First-principles data

[r2SCAN] a-InGaZnO4 cooled at a rate of 3 × 10¹² K/s, O atom (bonded to 1 In and 2 Ga; 2.91 Å from the defect) at interstitial H (charge -1; as a hydroxyl; nearest metals Ga at 2.3 Å, Ga at 2.5 Å, In at 2.7 Å, In at 2.9 Å and Ga at 2.9 Å) (remark: such values missed their lab check; a learned potential made the glass; it may ionize in a larger cell; metals trap two of the electrons, and in HSE06 such forms are almost never as stable as charge +1; includes a lasting rearrangement of the glass): quadrupole coupling C_Q of ¹⁷O = 5.88 MHz, field-gradient asymmetry η = 0.24
[HSE06 on r2SCAN geometries] a-InZnO (In:Zn = 2:1), O atom (bonded to 3 In; 1.80 Å from the defect) at interstitial H (charge +1; as a hydroxyl; nearest metals Zn at 2.3 Å, In at 2.6 Å, In at 2.6 Å, Zn at 2.6 Å and In at 2.9 Å) (remark: such values missed their lab check; a learned potential made the glass): quadrupole coupling C_Q of ¹⁷O = 3.87 MHz
[LAK on r2SCAN geometries] amorphous In-Ga-Zn oxide (In:Ga:Zn = 5:1:6), O atom (bonded to 1 In, 1 Ga and 2 Zn; 2.67 Å from the defect) at an O vacancy holding one H (charge +1; as H on metal; the missing O was bonded to 1 In, 1 Ga and 1 Zn; nearest metals Zn at 1.8 Å, Ga at 2.0 Å, In at 2.7 Å, Zn at 3.3 Å and Zn at 3.4 Å) (remark: such values missed their lab check; a learned potential made the glass): quadrupole coupling C_Q of ¹⁷O = 3.50 MHz
[LAK on r2SCAN geometries] amorphous multicomponent oxide with In, Ga and Zn cations in a mole ratio of 10:1:1, O atom (bonded to 2 In and 1 Zn at 1.93 to 2.08 Å), defect-free, quenched sample 4 (remark: such values missed their lab check; a learned potential made the glass): quadrupole coupling C_Q of ¹⁷O = 4.27 MHz
[r2SCAN] amorphous multicomponent oxide with In, Ga and Zn cations in a mole ratio of 1:2:1, O atom (bonded to 1 In, 1 Ga and 1 Zn; 2.87 Å from the defect) at an O vacancy (charge 0; the missing O was bonded to 3 Ga; nearest metals Ga at 1.6 Å, Ga at 1.6 Å, Ga at 2.4 Å, Ga at 3.2 Å and Zn at 3.4 Å) (remark: such values missed their lab check; a learned potential made the glass): quadrupole coupling C_Q of ¹⁷O = 4.70 MHz, field-gradient asymmetry η = 0.69
[LAK on r2SCAN geometries] a-InZnO (In:Zn = 1:1), O atom (bonded to 2 In and 2 Zn; 2.65 Å from the defect) at interstitial H (charge -1; as a hydroxyl; nearest metals In at 2.6 Å, Zn at 2.6 Å, In at 2.6 Å, Zn at 2.7 Å and In at 2.9 Å) (remark: such values missed their lab check; a learned potential made the glass; it may ionize in a larger cell; metals trap two of the electrons, and in HSE06 such forms are almost never as stable as charge +1): quadrupole coupling C_Q of ¹⁷O = 2.34 MHz
[HSE06 on r2SCAN geometries] amorphous multicomponent oxide with In, Ga and Zn cations in a mole ratio of 1:3:2, O atom (bonded to 1 In and 2 Zn at 1.88 to 2.12 Å), defect-free, quenched sample 2 (remark: such values missed their lab check; a learned potential made the glass): quadrupole coupling C_Q of ¹⁷O = 6.17 MHz
[HSE06 on r2SCAN geometries] amorphous In-Ga-Zn oxide (In:Ga:Zn = 1:4:1), O atom (bonded to 2 Ga and 1 Zn; 3.13 Å from the defect) at an O vacancy holding one H (charge +1; as H on metal; the missing O was bonded to 1 In and 2 Ga; nearest metals Ga at 1.7 Å, Ga at 1.9 Å, In at 2.2 Å, Ga at 3.4 Å and In at 3.4 Å) (remark: such values missed their lab check; a learned potential made the glass; the sign means little, as η is near 1): quadrupole coupling C_Q of ¹⁷O = -3.98 MHz
[LAK on r2SCAN geometries] amorphous multicomponent oxide with In, Ga and Zn cations in a mole ratio of 4:2:3, O atom (bonded to 2 In and 1 Zn; 3.08 Å from the defect) at an O vacancy (charge +2; the missing O was bonded to 1 In, 1 Ga and 1 Zn; nearest metals Zn at 2.1 Å, Ga at 2.4 Å, In at 2.5 Å, In at 3.0 Å and Zn at 3.0 Å) (remark: such values missed their lab check; a learned potential made the glass): quadrupole coupling C_Q of ¹⁷O = 4.94 MHz
[r2SCAN with semicore states] a-GaZnO (Ga:Zn = 1:1), O atom (bonded to 2 Ga and 1 Zn at 1.87 to 1.92 Å), defect-free, quenched sample 2 (remark: such values missed their lab check; a learned potential made the glass): quadrupole coupling C_Q of ¹⁷O = 4.43 MHz
[HSE06 on r2SCAN geometries] amorphous In-Ga-Zn oxide (In:Ga:Zn = 3:1:1), O atom (bonded to 2 In, 1 Ga and 1 Zn; 3.51 Å from the defect) at an O vacancy holding one H (charge -1; as H on metal; the missing O was bonded to 3 In; nearest metals In at 1.8 Å, In at 2.0 Å, In at 2.5 Å, Zn at 2.6 Å and In at 3.6 Å) (remark: such values missed their lab check; a learned potential made the glass; metals trap two of the electrons, and in HSE06 such forms are almost never as stable as charge +1): quadrupole coupling C_Q of ¹⁷O = 2.71 MHz
[LAK on r2SCAN geometries] amorphous multicomponent oxide with In, Ga and Zn cations in a mole ratio of 1:1:2, O atom (bonded to 1 In, 1 Ga and 1 Zn; 3.89 Å from the defect) at an O vacancy (charge +2; the missing O was bonded to 2 Ga and 1 Zn; nearest metals Ga at 2.1 Å, Zn at 2.4 Å, Zn at 3.1 Å, Ga at 3.2 Å and Zn at 3.5 Å) (remark: such values missed their lab check; a learned potential made the glass): quadrupole coupling C_Q of ¹⁷O = 3.62 MHz